Calculated properties

When Ba3CaTa2O9 (space group P-3m1, trigonal) is calculated with DFT (r2SCAN), the heat of formation is -3.3 eV atom⁻¹.